Simulation summary

HSE06-D3(BJ)//r2SCAN+rVV10 predicts that the reaction Ru(tmm)(CO)3 → Ru(tmm)(CO)2* + CO (Ru(tmm)(CO)3 = tricarbonyl(trimethylenemethane)ruthenium) at a full inhibitor layer of (dimethylamino)trimethylsilane (bound by SiMe3(NMe2) + H* → SiC3H9* + C2H7N; 3.3 per nm²), less one molecule per cell, on Si0.5Ge0.5(100) with Si–Ge dimers each carrying OH on the Si and H on the Ge, the OH alternating sides along the row (1.22 nm² supercell) (remark: not checked against measurements; a spectator ligand has slipped on or left its metal; from a constrained structure, not a true saddle; one random arrangement of the alloy; the constraint may raise the top; the true top may be higher) has a ΔE‡ relative to the separated reactants of 1.47 eV, an Ea from the adsorbed state of 2.06 eV and a shift of the transition-state energy by the inhibitor, inhibited less uninhibited surface, each at its best site of 0.43 eV.